{"compound": "Ni₃Pt₃CoMn", "space_group": "P4mm", "method": "DFT (PBEsol)", "density of states within about 0.4 eV of the Fermi level [states/eV per atom]": 1.233, "spin polarisation near the Fermi level [%]": -33.65, "largest spin moment on one atom [μB]": 3.377}
{"compound": "MoZrSi", "space_group": "Fmmm", "system": "neutral Mo vacancy defect (VMo), 24-atom simulation cell", "method": "DFT (PBE)", "density of states within about 0.4 eV of the Fermi level [states/eV per atom]": 0.684}
{"compound": "SnIn₃Au₄", "space_group": "Pmm2", "method": "DFT-LDA", "density of states within about 0.4 eV of the Fermi level [states/eV per atom]": 0.338}
{"compound": "Sn3CuO4", "space_group": "P4mm", "system": "neutral O vacancy (next to 2 Cu), 32-atom cell", "method": "DFT-LDA", "density of states within about 0.4 eV of the Fermi level [states/eV per atom]": 0.179}
{"compound": "Zr₃CN", "space_group": "R3c", "system": "O on the C site (OC), substituted fraction x = 1/6", "method": "DFT (PBE)", "density of states within about 0.4 eV of the Fermi level [states/eV per atom]": 0.574}
{"compound": "Zr2AlN", "space_group": "P63/mmc", "method": "optB88-vdW", "density of states within about 0.4 eV of the Fermi level [states/eV per atom]": 0.384}
{"compound": "MoNb₃O₈", "system": "2D slab", "method": "DFT (PBEsol)", "remark": "doubtful", "density of states within about 0.4 eV of the Fermi level [states/eV per atom]": 0.459}
{"compound": "TaSiC₂", "space_group": "P3m1", "system": "As on the C site (AsC) (next to 3 Si and 1 Ta), dopant: As, 5.56%", "method": "DFT (PBEsol)", "density of states within about 0.4 eV of the Fermi level [states/eV per atom]": 0.322}
{"compound": "ZnCu₂Zr₃", "space_group": "Fd3̄m", "system": "neutral O interstitial defect (Oᵢ), 24-atom simulation cell", "method": "DFT (PBE)", "density of states within about 0.4 eV of the Fermi level [states/eV per atom]": 0.934}
{"compound": "NiIrAs", "space_group": "P4/nmm", "system": "Cu on the Ni site (CuNi), dopant: Cu, 25%", "method": "DFT (PBEsol)", "remark": "doubtful: the average over energy may be far from the value at the Fermi level itself, and can even change the other way", "density of states within about 0.4 eV of the Fermi level [states/eV per atom]": 0.357}
{"compound": "W2B", "space_group": "I4/mcm", "system": "neutral W vacancy, under -2% of biaxial strain in the (001) plane, 24-atom cell", "method": "DFT (PBEsol)", "density of states within about 0.4 eV of the Fermi level [states/eV per atom]": 0.474}
{"compound": "Cu₂Na", "space_group": "Fd3̄m", "system": "La on the Na site (LaNa), substituted fraction x = 1/8", "method": "r2SCAN meta-GGA", "density of states within about 0.4 eV of the Fermi level [states/eV per atom]": 0.338}
{"compound": "Al₂NiRu", "space_group": "P4/mmm", "system": "Pd on the Ru site (PdRu), dopant: Pd, 25%", "method": "r2SCAN meta-GGA", "density of states within about 0.4 eV of the Fermi level [states/eV per atom]": 0.307}
{"compound": "B1 GeC", "method": "optB86b-vdW", "density of states within about 0.4 eV of the Fermi level [states/eV per atom]": 0.353}
{"compound": "In2NAs", "space_group": "P-4m2", "system": "Si substituting for As, 1 in 8", "method": "DFT (PBE)", "density of states within about 0.4 eV of the Fermi level [states/eV per atom]": 0.240}
{"compound": "Sc₈P₃I₃", "space_group": "P1̄", "method": "vdW-DF-C09", "density of states within about 0.4 eV of the Fermi level [states/eV per atom]": 0.806}
{"compound": "TaMo3S8", "space_group": "P-6m2", "system": "N substituting for S (site 1 of 4), 12.5% N", "method": "r2SCAN+D3(BJ)", "density of states within about 0.4 eV of the Fermi level [states/eV per atom]": 0.060}
{"compound": "Al₃Cu", "space_group": "C2/m", "system": "neutral Cu vacancy defect (VCu), 48-atom simulation cell", "method": "DFT-LDA", "density of states within about 0.4 eV of the Fermi level [states/eV per atom]": 0.338}
{"compound": "MoN", "space_group": "P63/mmc", "system": "neutral N vacancy, 32-atom cell", "method": "DFT-LDA", "density of states within about 0.4 eV of the Fermi level [states/eV per atom]": 0.411}
{"compound": "MoTaS₃Se", "space_group": "P3m1", "system": "P on the S site (PS) (site 1 of 3), substituted fraction x = 1/12", "method": "r2SCAN meta-GGA", "density of states within about 0.4 eV of the Fermi level [states/eV per atom]": 0.327}
{"compound": "MoTiSe₂Te₂", "space_group": "P3m1", "method": "PBE+rVV10L", "density of states within about 0.4 eV of the Fermi level [states/eV per atom]": 0.425}
{"compound": "AlBSb₂", "space_group": "P3m1", "method": "DFT (PBE)", "density of states within about 0.4 eV of the Fermi level [states/eV per atom]": 0.103}
{"compound": "Sn₂Ag₃Li₃", "space_group": "Pmm2", "system": "neutral Sn interstitial (Snᵢ), -1% biaxial strain in the (001) plane of the ordered structure, 32-atom supercell", "method": "DFT (PBEsol)", "density of states within about 0.4 eV of the Fermi level [states/eV per atom]": 0.242}
{"compound": "ZrWSi", "space_group": "P31m", "system": "neutral Zr-on-W antisite, 27-atom cell", "method": "r2SCAN meta-GGA", "density of states within about 0.4 eV of the Fermi level [states/eV per atom]": 0.726}
{"compound": "Ti₂Zr₂NbHfN₆", "space_group": "Pm", "system": "Sn on the Zr site (SnZr) (site 1 of 2), substituted fraction x = 1/4", "method": "DFT (PBE)", "density of states within about 0.4 eV of the Fermi level [states/eV per atom]": 0.402}
{"compound": "VTiO₄", "space_group": "P4̄2₁m", "method": "r2SCAN meta-GGA", "density of states within about 0.4 eV of the Fermi level [states/eV per atom]": 0.348, "spin polarisation near the Fermi level [%]": 99.55, "largest spin moment on one atom [μB]": 1.023}
{"compound": "ZrAl3-type TlPd₃", "method": "BLYP", "remark": "doubtful", "density of states within about 0.4 eV of the Fermi level [states/eV per atom]": 0.411}
{"compound": "Ta2SiGe", "space_group": "Imm2", "system": "Sb substituting for Si, 1 in 8", "method": "r2SCAN meta-GGA", "density of states within about 0.4 eV of the Fermi level [states/eV per atom]": 0.392}
{"compound": "MoSiO4", "space_group": "Cmmm", "method": "DFT (PBE)", "density of states within about 0.4 eV of the Fermi level [states/eV per atom]": 0.338}
{"compound": "ordered Hf₀.₇₅Zr₀.₂₅NbN₂", "space_group": "P6̄m2", "method": "DFT-LDA", "density of states within about 0.4 eV of the Fermi level [states/eV per atom]": 0.363}
{"compound": "VTiTe₄", "system": "Sb on the Te site (Sb_Te) (next to 1 Ti and 2 V) in a sheet, substituted fraction x = 1/24", "method": "r2SCAN meta-GGA", "density of states within about 0.4 eV of the Fermi level [states/eV per atom]": 0.466, "spin polarisation near the Fermi level [%]": 37.99, "largest spin moment on one atom [μB]": 1.628}
{"compound": "Pt₂HfS₅Te", "space_group": "Cm", "method": "r2SCAN+D3(BJ)", "remark": "doubtful", "density of states within about 0.4 eV of the Fermi level [states/eV per atom]": 0.159}